rev-vdW-DF2 predicts that the sublimation In2(C2H7N2)2(Me)4(s) → In2(C2H7N2)2(Me)4(g) (C2H7N2 has SMILES CN(C)[NH-]) (molecular crystal, space group P-1, 1 formula unit per primitive cell, hypothetical packing copied from the Ga analogue) (remark: this method missed its lab check on differences between like compounds; probably too high, as the crystal has no thermal expansion or disorder; the real compound may be bridged, and far less volatile) has an entropy of sublimation at 298 K and 1 bar of 236 J/(mol K). rev-vdW-DF2//r2SCAN+rVV10 predicts that the reaction HfCl4 → HfCl3* + Cl* (dissociative adsorption) on bare Ru(0001) (1.01 nm² cell) (remark: r2SCAN+rVV10 missed its lab check on barriers) has an Ea from the adsorbed state of 0.04 eV, a TS energy vs. separated reactants of -2.36 eV and an Ea,rev of 0.04 eV. optB88-vdW//r2SCAN+rVV10 gives the reaction O-H* + HfCp(NMe2)3 → O-Hf(NMe2)3* + CpH (HfCp(NMe2)3 = (cyclopentadienyl)tris(dimethylamido)hafnium) on amorphous SiO₂ with a methylated surface, used as a model of SiOCH, having 2.8 Si-CH₃ and 1.4 OH per square nanometer (1.45 nm² cell) (remark: not checked against measurements; one patch of a glass that a learned potential made; the gaseous product is hardly bound there; the slab may have a lower form) an energy of the adsorbed products relative to the separated reactants of -0.85 eV. CCSD(T)//ωB97X-D3(BJ) gives the gas-phase ion-pair formation e⁻ + Cu(OH)2 → Cu(OH)⁺ + OH⁻ + e⁻ (remark: not checked against measurements) an Eth (thermochemical, 0 K) of 10.53 eV. r²SCAN gives an O atom (bonded to 2 In and 2 Zn; 3.93 Å from the defect) at an O vacancy holding one H (charge -1; as H on metal; the missing O was bonded to 2 In and 1 Ga; nearest metals In at 1.9 Å, Ga at 2.1 Å, In at 2.3 Å, Zn at 2.7 Å and Zn at 3.2 Å) in amorphous In-Ga-Zn oxide (In:Ga:Zn = 2:1:1) (remark: not checked against measurements; a learned potential made the glass; it may ionize in a larger cell; metals trap two of the electrons, and in HSE06 such forms are almost never as stable as charge +1; without the cell's charged background, about 0.2 eV higher per unit of positive charge; with the core hole its sign may differ) an initial-state contribution to the O 1s binding energy shift from the average over O atoms in the defect-free film of -0.40 eV and an O 1s binding energy shift without final-state effects, relative to the same atom in the absence of the defect of 0.04 eV. transition-state theory with Eckart tunneling on PBE0-D3(BJ)//ωB97X-D3(BJ) gives the gas-phase reaction MoCl5 + Si(OH)(CH3)(OSiH3)2 → Mo(OSi(CH3)(OSiH3)2)Cl4 + HCl (second reactant: a molecular model of a silanol beside a methyl; surface modeled: a low-k organosilicate) (remark: not checked against measurements; overstated, as the saddle lies below the reactants) a log10(k∞/cm³ molecule⁻¹ s⁻¹) at 100 °C of -15.7, a log10(k∞/cm³ molecule⁻¹ s⁻¹) at 200 °C of -16.0, a log10(k∞/cm³ molecule⁻¹ s⁻¹) at 300 °C of -16.2 and a log10(k∞/cm³ molecule⁻¹ s⁻¹) at 400 °C of -16.3. a collision-limit estimate on CCSD(T)//PBE0-D3(BJ) gives the gas-phase reaction Ti(NMe2)3(OEt) → Ti(NMe2)2(OEt) + NMe2 (remark: not checked against measurements) an upper limit of log10 k∞ (k∞ in s⁻¹) at 200 °C of -17.2, an upper limit of log10 k∞ (k∞ in s⁻¹) at 300 °C of -10.7 and an upper limit of log10 k∞ (k∞ in s⁻¹) at 400 °C of -6.1. r2SCAN+rVV10 predicts that Ni(CO)₄ on unpassivated NiAl(110) (coverage 1.08 per nm², intact) (remark: partly dissociated, with a bond stretched by over 18%; at best metastable, as a reacted form is lower in r2SCAN+rVV10) has an energy cost of deforming the surface to its adsorbed geometry of 0.68 eV, an adsorbate strain energy (distortion/interaction analysis) of 2.33 eV, an interaction term of the adsorption energy, with adsorbate and surface in their deformed geometries of -5.06 eV and an E_ads,nl (nonlocal dispersion part of the adsorption energy) of -0.57 eV. r²SCAN predicts that the Frank partial of vacancy type in AlSb (F-43m) (Burgers vector 1/3⟨111⟩, line along ⟨110⟩, fault plane (111), lowest core structure found, dipole array with cores 18 Å apart) (remark: the same calculation in HSE06 missed its lab check) has a highest occupied electronic state of the two cores, referenced to the bulk valence band edge (bulk Eg = 1.52 eV) of 0.17 eV and a lowest unoccupied state above the bulk valence band maximum, over both dislocation cores, for a bulk band gap of 1.52 eV of 1.01 eV. r2SCAN with half a core hole gives an O atom (neighbours Ga at 1.84 Å (which has 5 O), Zn at 1.97 Å (4 O), In at 2.10 Å (4 O)) in amorphous InGaZnO4 (defect-free, quenched sample 6, 1 eV broadening, energy scale calibrated to ZnO's measured peak) (remark: such values missed their lab check; a learned potential made the glass) an oxygen K-edge photoabsorption onset (defined by σ reaching 0.25 Mb) of 530.93 eV, a centroid energy of the O K-edge absorption spectrum between 528 and 548 eV of 539.06 eV, an O K-edge XANES peak energy (peak 1 of 4) of 534.4 eV, an E_peak (O K-edge XAS, 2nd of 4 peaks) of 538.7 eV, an E_peak (O K-edge absorption, peak 3 of 4) of 541.1 eV and an O K-edge XAS peak position (4th of 4 peaks) of 545.4 eV. HSE06 on r2SCAN geometries predicts that an O atom (of a hydroxyl; neighbours Zn at 2.02 Å (which has 4 O), Ga at 2.03 Å (5 O), In at 2.30 Å (6 O); H at 0.971 Å; 0.97 Å from the defect) at interstitial H (charge +1; as a hydroxyl; nearest metals Ga at 2.4 Å, In at 2.5 Å, Ga at 2.5 Å, Zn at 2.6 Å and Ga at 2.9 Å) in amorphous In-Ga-Zn oxide (In:Ga:Zn = 2:2:1) (remark: such values missed their lab check; a learned potential made the glass) has a ¹⁷O quadrupolar coupling constant C_Q of -5.68 MHz and an EFG asymmetry parameter η of 0.49. PBE0-D3(BJ)//ωB97X-D3(BJ) predicts that the gas-phase dissociation AlMe(NH2)2 → Al(NH2)2 + CH3 (remark: not checked against measurements) has a bond dissociation energy at 0 K of 3.49 eV.